Relaxed structures from a DFT study of interstitial O near the interface of amorphous Al2O3 on amorphous InGa3Zn2O8

They can include metastable forms and reference structures, such as a clean host or a free molecule. Learned potentials proposed many of the starting structures, and made any amorphous part.

A periodic cell (Al52Ga30In10O159Zn20, charge -1, net moment 1 μB), relaxed in r2SCAN:
271
Lattice="11 0 0 0 11 0 0 0 25.3497" pbc="T T T"
Ga 8.369 3.891 0.238
O 7.872 9.356 0.241
O 0.301 9.896 0.3
In 2.531 3.879 0.432
Zn 7.571 0.325 0.703
Zn 3.632 0.634 0.689
O 5.633 7.176 0.772
Ga 9.596 9.072 0.93
Ga 5.548 5.222 0.981
Ga 3.441 7.323 1.037
O 5.798 3.173 1.218
O 3.689 5.45 1.162
O 8.943 5.45 1.163
In 10.973 6.178 1.232
O 1.514 7.707 1.207
O 8.969 2.799 1.625
O 2.997 2.259 1.673
Zn 10.914 2.863 1.693
O 0.361 0.983 1.782
O 3.3 10.068 1.751
Zn 1.446 9.669 1.927
O 8.988 10.536 2.136
O 6.266 0.329 2.156
O 0.762 4.465 2.319
O 9.855 7.772 2.325
Ga 6.001 2.062 2.631
O 5.979 5.468 2.838
Zn 8.288 6.337 2.789
O 3.918 7.776 2.826
Ga 10.285 0.356 3.169
O 7.261 7.932 3.171
Zn 8.671 3.563 3.331
Ga 5.608 7.244 3.393
In 7.278 9.969 3.422
Ga 2.785 1.974 3.454
Ga 3.835 9.81 3.49
O 0.362 9.799 3.612
O 4.611 2.496 3.877
Zn 4.743 4.536 3.947
O 0.943 6.724 3.912
O 7.223 2.373 3.989
Ga 10.675 8.047 3.972
O 2.83 0.305 4.134
Ga 1.232 4.809 4.071
O 9.921 1.811 4.292
O 8.676 5.155 4.324
Zn 2.789 7.124 4.426
O 5.434 9.721 4.378
O 1.694 2.923 4.544
O 3.064 5.181 4.674
O 8.595 10.613 4.938
O 3.007 8.899 5.104
O 5.151 7.162 5.23
Zn 1.603 10.277 5.157
Ga 8.226 1.432 5.282
Ga 5.441 2.368 5.588
O 9.92 7.921 5.618
O 5.846 4.199 5.667
Zn 10.653 2.855 5.818
O 0.438 4.66 5.798
Ga 4.769 8.854 6.026
O 6.59 1.083 6.212
In 7.748 4.923 6.224
O 8.711 2.793 6.548
In 2.358 3.838 6.521
Zn 4.736 5.806 6.495
Zn 10.645 6.257 6.608
O 0.428 10.282 6.63
O 3.959 2.413 6.713
In 8.898 9.412 6.656
O 4.523 10.445 7.014
O 6.858 9.003 7.101
O 0.885 2.373 7.37
O 1.205 7.086 7.404
O 9.09 5.681 7.523
Ga 6.311 10.743 7.631
Zn 1.478 0.515 7.7
O 3.445 5.122 7.727
O 6.231 5.912 7.749
Ga 0.694 8.757 7.73
O 4.153 8.019 7.903
O 8.484 0.089 8.079
Ga 4.366 1.911 8.422
In 7.954 2.206 8.522
O 9.958 8.89 8.501
Ga 3.786 9.784 8.647
Zn 2.719 6.712 8.662
O 6.045 1.262 8.78
O 1.922 9.571 8.79
O 3.077 0.731 8.886
In 6.072 7.751 8.901
Ga 0.279 2.655 9.119
Ga 5.491 4.784 9.103
O 7.132 3.963 9.311
Zn 8.754 5.119 9.36
O 5.573 9.824 9.448
O 9.602 3.166 9.543
O 0.099 0.791 9.616
O 4.402 3.308 9.623
O 1.48 3.903 9.709
Ga 9.459 10.809 9.714
Ga 9.461 7.853 9.982
O 4.902 6.227 10.104
O 7.727 7.245 10.07
O 10.178 6.218 10.212
Zn 1.763 0.002 10.312
O 2.013 6.939 10.539
O 8.188 0.961 10.566
Zn 6.245 0.27 10.655
Ga 2.933 3.301 10.704
O 9.755 9.434 11.011
In 0.757 5.352 11.198
O 2.899 9.786 11.228
O 2.335 1.698 11.414
In 9.136 2.579 11.649
Ga 2.163 8.247 11.841
Ga 4.399 6.176 11.879
Zn 7.549 6.356 11.879
O 5.63 8.451 11.929
O 3.15 4.647 11.951
O 5.199 1.046 12.078
O 0.087 3.439 12.116
O 8.527 4.65 12.058
Zn 3.575 0.132 12.447
Ga 0.998 1.617 12.739
O 5.912 5.792 12.817
O 3.492 7.467 12.907
O 8.333 7.905 12.945
Ga 9.8 9.05 12.869
O 10.207 1.151 12.976
O 0.595 8.299 12.976
O 0.671 5.667 13.31
Ga 6.042 1.913 13.448
O 7.779 2.481 13.388
O 1.874 0.088 13.456
Ga 6.658 8.62 13.489
Zn 3.378 3.801 13.684
Al 8.263 4.188 13.715
O 6.869 10.396 13.791
O 5.253 3.519 13.932
Al 0.309 4.074 13.902
O 1.596 2.811 14.017
Al 0.687 7.086 14.326
O 9.815 9.978 14.455
O 9.722 3.853 14.595
Al 5.774 5.219 14.59
O 7.616 5.477 14.724
Ga 9.706 0.838 14.761
Al 3.811 7.519 14.75
O 4.08 5.707 14.869
O 5.744 7.728 14.88
O 3.4 9.351 15.022
Al 2.033 10.512 15.095
O 5.633 1.379 15.216
O 2.102 6.935 15.315
O 10.284 7.287 15.357
Al 6.66 10.959 15.4
O 3.246 3.491 15.723
O 0.884 4.341 15.82
Al 1.626 2.563 15.891
Al 2.605 5.239 15.887
Al 8.621 6.586 15.85
O 8.272 0.479 15.968
O 2.407 0.97 16.023
O 10.746 1.909 15.983
O 8.242 8.368 16.023
Al 9.979 8.988 15.99
O 0.736 9.709 16.044
Al 4.878 2.807 16.068
O 5.906 4.223 16.299
Al 9.948 3.617 16.413
O 5.819 9.852 16.444
Al 6.514 8.158 16.628
Al 4.15 9.444 16.636
O 9.169 5.219 16.898
O 8.224 2.969 16.953
O 4.243 7.736 17.009
O 7.048 6.454 17.094
Al 7.377 4.577 17.21
Al 8.132 1.337 17.525
O 4.487 2.034 17.623
O 2.68 5.4 17.633
O 3.043 10.242 17.645
O 1.715 2.609 17.806
Al 1.283 9.681 17.753
Al 2.886 1.085 17.888
Al 3.044 7.066 18.14
O 10.304 9.159 18.086
O 10.503 3.517 18.206
O 1.555 8.022 18.236
O 6.694 0.665 18.294
Al 1.347 4.392 18.387
O 6.909 8.587 18.382
O 9.508 0.885 18.535
Al 0.098 1.84 18.527
O 1.042 0.241 18.589
O 0.265 5.779 18.627
Al 9.576 5.109 18.908
Al 7.406 6.925 18.858
Al 10.901 7.49 18.943
O 7.634 4.83 19.003
O 9.146 6.933 19.075
Al 5.302 1.634 19.169
Al 6.513 10.098 19.303
Al 9.582 10.282 19.34
O 3.576 1.001 19.638
O 4.886 9.4 19.706
O 3.607 6.85 19.784
O 6.122 6.506 20.046
O 6.115 2.979 20.114
O 2.028 4.274 20.094
O 8.074 10.052 20.201
O 0.622 1.926 20.253
Al 1.113 0.179 20.481
Al 6.336 4.767 20.459
O 5.875 0.532 20.6
O 9.894 4.75 20.649
O 2.265 9.8 20.611
O 0.322 7.576 20.67
Al 5.054 7.866 20.658
Al 3.943 10.556 20.664
Al 3.079 5.541 20.823
O 10.562 10.354 20.776
Al 1.429 3.062 21.261
O 4.505 4.652 21.395
Al 6.691 1.893 21.466
Al 0.143 5.894 21.488
Al 1.869 8.191 21.538
O 6.371 8.56 21.704
O 1.899 6.268 21.914
O 3.712 8.186 21.913
Al 7.725 9.572 21.881
O 8.377 2.358 21.985
O 7.323 4.908 22.017
Al 9.023 4.249 22.146
O 1.128 0.428 22.286
O 2.807 2.475 22.267
O 0.472 3.962 22.398
O 4.053 10.963 22.482
Al 10.748 10.193 22.595
Al 4.252 3.435 22.66
O 9.897 6.068 22.744
O 9.219 9.067 22.715
O 5.743 2.496 22.845
O 7.228 0.082 22.872
Al 2.607 0.842 23.054
O 0.946 8.853 23.05
Al 6.683 5.758 23.448
Al 8.542 1.341 23.458
O 5.109 6.384 23.493
Al 9.339 7.486 23.547
Al 4.313 7.902 23.513
Al 5.501 10.793 23.535
O 10.053 0.476 23.888
O 9.338 3.818 23.964
Al 0.104 3.966 24.081
O 7.683 7.099 24.068
O 5.46 9.145 24.195
O 4.122 3.496 24.428
O 2.182 0.556 24.71
O 2.978 8.005 24.667
Al 5.778 2.609 24.768
O 6.701 4.565 24.837
Al 1.155 8.391 24.792
O 5.194 0.874 24.897
O 7.61 1.918 24.865
O 0.993 5.162 25.001
O 10.361 7.706 24.988
O 0.568 2.592 25.1
Al 6.661 8.175 25.087
Al 0.47 0.747 25.248

A periodic cell (Al52Ga30In10O159Zn20, charge -1, net moment 1 μB), relaxed in r2SCAN:
271
Lattice="11 0 0 0 11 0 0 0 25.3497" pbc="T T T"
Ga 8.37 3.899 0.237
O 7.864 9.363 0.228
O 0.288 9.894 0.287
In 2.523 3.878 0.438
Zn 7.559 0.329 0.722
Zn 3.627 0.638 0.688
O 5.626 7.172 0.754
Ga 9.582 9.077 0.924
Ga 5.544 5.221 0.987
Ga 3.434 7.318 1.018
O 5.79 3.178 1.218
O 3.683 5.448 1.156
O 8.941 5.453 1.174
In 10.972 6.181 1.246
O 1.509 7.71 1.201
O 8.972 2.804 1.616
O 2.988 2.253 1.674
Zn 10.912 2.849 1.687
O 3.28 10.058 1.723
O 0.345 0.969 1.782
Zn 1.421 9.684 1.92
O 8.966 10.541 2.133
O 6.251 0.332 2.18
O 0.77 4.446 2.303
O 9.842 7.783 2.317
Ga 6 2.075 2.636
O 5.971 5.479 2.842
Zn 8.276 6.344 2.793
O 3.906 7.764 2.804
Ga 10.255 0.361 3.179
O 7.254 7.939 3.16
Zn 8.689 3.59 3.317
Ga 5.599 7.26 3.4
Ga 2.784 1.968 3.455
Ga 3.812 9.795 3.454
In 7.261 9.972 3.452
O 0.344 9.805 3.608
O 4.603 2.501 3.877
O 0.889 6.693 3.876
O 7.237 2.418 3.958
Zn 4.742 4.541 3.957
Ga 10.654 8.052 3.968
O 2.831 0.291 4.121
Ga 1.209 4.776 4.064
O 9.917 1.838 4.29
O 8.675 5.171 4.334
Zn 2.743 7.089 4.347
O 5.398 9.639 4.351
O 1.685 2.903 4.548
O 3.039 5.166 4.654
O 8.633 10.632 4.913
O 2.934 8.861 5.047
Zn 1.583 10.285 5.143
O 5.126 7.129 5.227
Ga 8.203 1.449 5.252
Ga 5.405 2.353 5.598
O 9.924 7.951 5.625
O 5.831 4.18 5.685
O 0.417 4.652 5.79
Zn 10.6 2.865 5.855
Ga 4.637 8.798 5.987
O 6.539 0.991 6.063
In 7.744 4.9 6.229
In 2.338 3.83 6.512
Zn 4.727 5.782 6.508
O 8.651 2.787 6.553
Zn 10.634 6.274 6.575
O 3.927 2.401 6.718
In 8.961 9.491 6.682
O 0.453 10.272 6.655
O 4.44 10.407 6.937
O 6.936 9.059 7.141
O 0.854 2.385 7.386
O 1.204 7.065 7.404
O 9.106 5.657 7.521
Ga 6.211 10.74 7.543
Zn 1.472 0.536 7.698
O 3.428 5.103 7.726
O 6.238 5.92 7.75
O 4.137 7.995 7.843
Ga 0.711 8.737 7.753
O 8.674 0.161 8.091
Ga 4.373 1.923 8.436
O 9.978 8.83 8.499
O 6.053 1.265 8.628
In 7.941 2.163 8.568
Ga 3.76 9.771 8.607
Zn 2.718 6.692 8.656
In 6.09 7.784 8.841
O 1.924 9.538 8.84
O 3.067 0.736 8.86
Ga 0.291 2.652 9.15
Ga 5.519 4.805 9.124
O 7.147 3.967 9.308
Zn 8.782 5.071 9.334
O 5.511 9.835 9.364
O 9.602 3.137 9.573
O 4.426 3.324 9.63
O 0.151 0.811 9.692
O 1.483 3.918 9.728
Ga 9.504 10.84 9.761
Ga 9.441 7.854 9.985
O 4.892 6.263 10.097
O 7.688 7.316 10.113
Zn 1.824 0.011 10.327
O 10.077 6.192 10.332
O 1.985 6.951 10.534
O 8.159 0.894 10.622
Ga 2.953 3.325 10.703
Zn 6.339 10.812 10.944
O 9.795 9.428 11.012
In 0.75 5.366 11.209
O 2.96 9.803 11.259
O 2.387 1.723 11.43
In 9.151 2.534 11.664
Ga 2.177 8.269 11.832
O 6.151 8.947 11.792
Ga 4.381 6.163 11.869
Zn 7.643 6.316 11.882
O 3.188 4.644 11.974
O 5.275 0.984 12.124
O 0.085 3.475 12.132
O 8.358 4.484 12.11
Zn 3.593 0.186 12.481
Ga 1.027 1.635 12.736
O 5.937 6.033 12.804
O 10.254 1.127 12.907
O 3.514 7.492 12.869
Ga 9.863 9.077 12.866
O 8.425 7.878 12.984
O 0.639 8.338 13.002
O 0.686 5.705 13.313
O 1.895 0.11 13.462
Ga 6.125 1.874 13.481
O 7.941 2.294 13.625
Ga 6.803 8.659 13.563
O 5.463 3.602 13.699
Zn 3.514 3.752 13.682
Al 8.251 4.091 13.798
Al 0.354 4.105 13.908
O 6.882 10.449 13.899
O 1.643 2.833 13.999
Al 0.712 7.112 14.345
O 9.78 10.04 14.43
Al 5.818 5.258 14.515
O 9.766 3.926 14.609
Ga 9.567 0.929 14.679
O 7.635 5.473 14.717
Al 3.833 7.535 14.689
O 4.121 5.709 14.82
O 5.758 7.786 14.865
O 3.393 9.351 15.025
Al 2.024 10.521 15.096
O 5.616 1.44 15.255
O 2.147 6.939 15.305
O 10.298 7.325 15.365
Al 6.633 0.007 15.505
O 3.314 3.477 15.683
O 0.953 4.355 15.806
Al 8.639 6.6 15.843
O 10.722 1.937 15.918
Al 1.639 2.565 15.868
Al 2.654 5.242 15.862
O 8.27 0.463 16.035
O 2.408 0.971 16.034
O 8.225 8.381 15.998
Al 9.957 9.04 15.954
O 0.72 9.717 16.034
Al 4.887 2.805 16.185
O 5.917 4.219 16.266
Al 9.948 3.613 16.411
O 5.79 9.869 16.497
Al 6.493 8.164 16.643
Al 4.128 9.43 16.644
O 8.222 2.977 16.944
O 9.176 5.226 16.893
O 4.285 7.731 17.029
O 7.053 6.461 17.085
Al 7.38 4.593 17.196
Al 8.142 1.356 17.562
O 2.717 5.393 17.615
O 3.023 10.23 17.649
O 4.46 2.038 17.694
Al 1.258 9.677 17.75
O 1.716 2.618 17.792
Al 2.856 1.066 17.915
Al 3.058 7.064 18.134
O 10.318 9.174 18.105
O 10.504 3.518 18.194
O 1.562 8.014 18.215
O 6.688 0.683 18.308
Al 1.367 4.401 18.367
O 6.926 8.589 18.388
Al 0.103 1.854 18.543
O 1.05 0.256 18.586
O 9.517 0.905 18.566
O 0.277 5.777 18.609
Al 9.585 5.109 18.899
Al 7.414 6.922 18.857
Al 10.909 7.488 18.933
O 7.632 4.831 18.993
O 9.155 6.93 19.063
Al 5.288 1.622 19.22
Al 6.513 10.099 19.306
Al 9.585 10.29 19.352
O 3.553 0.978 19.671
O 4.886 9.398 19.704
O 3.611 6.849 19.781
O 6.127 6.504 20.041
O 6.119 2.974 20.13
O 2.034 4.279 20.084
O 8.074 10.063 20.205
O 0.632 1.933 20.259
Al 1.121 0.184 20.486
Al 6.337 4.765 20.461
O 5.877 0.528 20.618
O 9.898 4.747 20.641
O 2.25 9.784 20.606
O 0.325 7.566 20.662
Al 5.061 7.863 20.655
Al 3.926 10.524 20.683
Al 3.083 5.543 20.822
O 10.567 10.364 20.782
Al 1.437 3.073 21.262
O 4.506 4.649 21.39
Al 6.698 1.887 21.484
Al 0.146 5.889 21.487
Al 1.863 8.186 21.537
O 6.376 8.562 21.696
O 1.904 6.269 21.913
O 3.715 8.199 21.904
Al 7.724 9.579 21.884
O 8.382 2.36 21.993
O 7.324 4.909 22.015
Al 9.024 4.255 22.144
O 1.136 0.427 22.287
O 2.809 2.483 22.27
O 0.477 3.976 22.396
O 4.049 10.961 22.49
Al 10.75 10.195 22.597
Al 4.254 3.442 22.666
O 9.891 6.07 22.733
O 9.218 9.07 22.714
O 7.226 0.089 22.874
O 5.743 2.499 22.853
O 0.941 8.849 23.046
Al 2.608 0.85 23.06
Al 6.68 5.758 23.447
Al 8.543 1.345 23.467
O 5.105 6.382 23.468
Al 9.336 7.486 23.544
Al 4.309 7.901 23.506
Al 5.499 10.794 23.54
O 10.055 0.479 23.884
O 9.339 3.825 23.962
Al 0.105 3.97 24.082
O 7.68 7.1 24.063
O 5.456 9.143 24.189
O 4.118 3.495 24.432
O 2.177 0.557 24.711
O 2.969 7.996 24.652
Al 5.776 2.611 24.774
O 6.7 4.567 24.837
Al 1.145 8.385 24.789
O 5.194 0.873 24.904
O 7.607 1.918 24.871
O 0.988 5.167 25.004
O 10.355 7.702 24.985
O 0.567 2.591 25.094
Al 6.658 8.176 25.082
Al 0.464 0.746 25.245

A periodic cell (Al52Ga30In10O159Zn20, charge +2, net moment 2 μB), relaxed in r2SCAN:
271
Lattice="11 0 0 0 11 0 0 0 25.3497" pbc="T T T"
O 7.871 9.389 0.207
Ga 8.333 3.929 0.308
O 0.289 9.927 0.29
In 2.514 3.914 0.453
Zn 7.562 0.334 0.666
Zn 3.606 0.68 0.701
O 5.578 7.23 0.677
Ga 9.59 9.104 0.936
Ga 5.529 5.253 0.953
Ga 3.444 7.369 1.019
O 8.971 5.487 1.141
O 5.809 3.201 1.21
O 3.681 5.491 1.155
O 1.526 7.75 1.2
In 0.006 6.21 1.257
O 3.007 2.293 1.677
O 8.98 2.833 1.651
Zn 10.924 2.886 1.726
O 3.301 10.086 1.718
O 0.373 1.008 1.791
Zn 1.443 9.719 1.923
O 6.279 0.349 2.149
O 8.992 10.566 2.125
O 0.819 4.476 2.302
O 9.871 7.802 2.326
Ga 6.032 2.083 2.615
O 6.013 5.523 2.779
Zn 8.313 6.392 2.776
O 3.947 7.821 2.791
O 7.268 8 3.063
Ga 10.283 0.382 3.172
Zn 8.686 3.629 3.348
Ga 5.639 7.293 3.345
Ga 3.86 9.854 3.446
In 7.294 10.017 3.44
Ga 2.822 2.001 3.455
O 0.373 9.835 3.613
O 4.644 2.534 3.859
Zn 4.786 4.566 3.884
O 0.954 6.725 3.854
O 7.25 2.41 3.975
Ga 10.709 8.073 3.963
O 2.858 0.33 4.119
Ga 1.276 4.822 4.061
O 9.979 1.867 4.286
O 8.711 5.231 4.321
Zn 2.8 7.136 4.319
O 5.434 9.772 4.382
O 1.742 2.947 4.557
O 3.117 5.212 4.658
O 8.659 10.666 4.926
O 2.973 8.903 5.043
Zn 1.616 10.323 5.136
O 5.204 7.221 5.167
Ga 8.3 1.497 5.25
Ga 5.503 2.43 5.551
O 5.905 4.249 5.612
O 10.034 7.979 5.641
Zn 10.681 2.929 5.844
O 0.516 4.705 5.801
Ga 4.659 8.856 5.963
O 6.661 1.143 6.18
In 7.801 4.991 6.229
Zn 4.812 5.839 6.378
O 8.748 2.867 6.521
In 2.438 3.833 6.486
Zn 10.723 6.303 6.589
O 4.034 2.405 6.7
In 9.079 9.531 6.679
O 0.555 10.27 6.697
O 4.544 10.443 6.99
O 7.056 9.115 7.202
O 0.922 2.463 7.412
Ga 6.321 10.784 7.448
O 9.171 5.748 7.532
O 1.295 7.021 7.507
Zn 1.47 0.605 7.712
O 3.64 5.051 7.699
O 6.299 5.987 7.664
O 4.215 8.03 7.755
Ga 0.834 8.728 7.773
O 8.751 0.213 8.079
Ga 4.394 1.874 8.412
In 7.978 2.208 8.484
O 10.083 8.833 8.468
Zn 2.899 6.691 8.593
Ga 3.835 9.758 8.642
O 6.075 1.16 8.736
O 3.082 0.696 8.848
In 6.159 7.794 8.784
Ga 5.385 4.787 8.913
O 2.024 9.422 8.945
O 7.064 3.973 9.111
Ga 0.299 2.718 9.165
Zn 8.709 5.101 9.265
O 9.598 3.217 9.553
O 4.416 3.254 9.633
O 5.474 9.698 9.591
O 0.194 0.849 9.652
O 1.53 3.931 9.813
Ga 9.535 10.925 9.772
O 4.75 6.265 9.901
Ga 9.458 7.909 9.905
O 7.734 7.317 10.066
Zn 1.845 10.98 10.314
O 9.996 6.242 10.487
Zn 6.24 0.235 10.577
O 8.168 0.991 10.573
O 2.17 6.837 10.727
Ga 2.987 3.239 10.771
O 9.788 9.472 10.983
In 0.688 5.324 11.223
O 2.968 9.795 11.319
O 2.365 1.662 11.467
Ga 3.926 6.253 11.546
In 9.122 2.557 11.688
Zn 8.157 6.305 11.799
Ga 2.151 8.334 11.942
O 3.344 4.537 12.048
O 5.274 1.004 12.084
O 10.964 3.482 12.105
O 8.204 4.445 12.163
O 5.888 6.573 12.313
O 5.855 7.909 12.252
Zn 3.609 0.183 12.506
O 10.243 0.984 12.808
Ga 1.005 1.528 12.768
Ga 9.901 9.193 12.838
O 3.418 7.407 12.964
O 8.55 7.857 13.007
O 0.608 8.338 13.023
O 0.588 5.648 13.316
Ga 6.18 1.802 13.435
O 1.91 0.032 13.485
O 8.023 2.099 13.653
O 5.982 3.641 13.652
Zn 4.127 4.12 13.739
Al 7.812 4.062 13.845
Ga 6.99 8.502 13.779
Al 0.141 4.045 13.884
O 6.714 10.268 13.887
O 1.352 2.75 14.044
Al 0.688 7.062 14.309
O 9.7 10.021 14.466
Ga 9.435 0.939 14.606
O 9.515 4.009 14.62
O 7.502 5.617 14.768
Al 3.741 7.5 14.761
O 4.224 5.72 14.978
O 5.8 7.653 15.026
O 3.376 9.299 15.06
Al 2.012 10.484 15.122
O 5.535 1.419 15.189
O 2.103 6.818 15.279
O 10.342 7.297 15.394
O 3.308 3.448 15.505
Al 6.519 10.962 15.466
Al 5.89 5.81 15.597
Al 8.773 6.499 15.729
Al 1.509 2.5 15.817
O 0.837 4.298 15.848
Al 2.547 5.133 15.836
O 10.564 1.903 15.908
O 8.143 0.391 16.012
O 2.351 0.947 16.047
O 8.229 8.248 16.001
Al 9.969 9.019 15.983
O 0.71 9.671 16.045
Al 4.807 2.747 16.194
Al 9.85 3.571 16.392
O 5.851 4.166 16.476
O 5.748 9.821 16.529
Al 6.577 8.223 16.74
Al 4.082 9.37 16.693
O 9.029 5.202 16.944
O 8.152 2.902 16.998
O 4.138 7.66 17.009
O 6.729 6.405 17.16
Al 7.357 4.446 17.374
Al 8.08 1.256 17.547
O 2.655 5.303 17.584
O 4.392 2.003 17.699
O 2.986 10.205 17.674
O 1.632 2.58 17.761
Al 1.224 9.651 17.768
Al 2.78 1.047 17.921
Al 2.933 6.977 18.106
O 10.252 9.143 18.097
O 10.417 3.495 18.198
O 1.492 7.984 18.235
O 6.62 0.643 18.32
Al 1.279 4.347 18.335
O 6.934 8.569 18.447
Al 0.02 1.82 18.543
O 0.991 0.227 18.585
O 9.448 0.841 18.571
O 0.225 5.763 18.569
Al 9.565 5.1 18.918
Al 7.342 6.863 18.922
Al 10.846 7.463 18.945
O 7.561 4.841 19.091
O 9.087 6.902 19.052
Al 5.228 1.613 19.247
Al 6.46 10.108 19.34
Al 9.533 10.242 19.378
O 3.476 0.966 19.68
O 3.55 6.771 19.74
O 4.865 9.334 19.746
O 1.959 4.247 20.064
O 6.101 2.908 20.185
O 6.091 6.521 20.155
O 0.566 1.911 20.251
O 8.013 10.003 20.257
Al 1.081 0.164 20.48
O 5.784 0.465 20.598
Al 6.253 4.707 20.55
O 9.876 4.768 20.645
Al 4.876 7.772 20.599
O 2.21 9.754 20.601
O 0.253 7.53 20.682
Al 3.886 10.52 20.684
Al 3.012 5.481 20.809
O 10.522 10.344 20.801
Al 1.389 3.038 21.255
O 4.464 4.62 21.369
Al 0.12 5.858 21.527
Al 1.792 8.182 21.548
Al 6.701 1.755 21.568
O 6.405 8.482 21.775
O 1.875 6.258 21.91
O 3.678 8.162 21.895
O 8.385 2.398 21.969
O 7.3 4.909 22.041
Al 7.743 9.68 21.975
Al 8.988 4.255 22.108
O 1.11 0.438 22.273
O 2.775 2.493 22.273
O 0.447 3.971 22.389
O 3.991 10.951 22.487
Al 10.729 10.241 22.633
Al 4.23 3.43 22.68
O 7.085 0.147 22.77
O 9.863 6.005 22.806
O 9.204 9.105 22.78
O 5.714 2.486 22.868
O 0.91 8.862 23.05
Al 2.573 0.863 23.059
O 5.082 6.351 23.411
Al 6.674 5.774 23.458
Al 4.271 7.855 23.5
Al 5.447 10.846 23.519
Al 8.805 1.796 23.598
Al 9.345 7.484 23.572
O 10.086 0.59 23.921
O 9.34 3.636 23.961
O 7.674 7.119 24.049
O 5.532 9.109 23.98
Al 0.119 3.999 24.087
O 4.113 3.511 24.445
O 2.172 0.58 24.712
O 2.974 8.054 24.65
Al 5.759 2.601 24.782
O 6.717 4.614 24.848
Al 1.141 8.425 24.801
O 5.182 0.858 24.922
O 7.588 1.959 24.884
O 0.984 5.215 24.985
O 10.361 7.724 25
O 0.597 2.642 25.12
Al 6.676 8.208 25.06
Al 0.481 0.786 25.278
